DFT results

[LAK] hashemite (BaCrO4): E_form = -2.6 eV atom⁻¹ [measured: formation enthalpy -1428 kJ/mol, or -2.4667 eV/atom (298 K)]
[DFT (r2SCAN)] Heusler Ni2HfGa: E_form = -0.6 eV atom⁻¹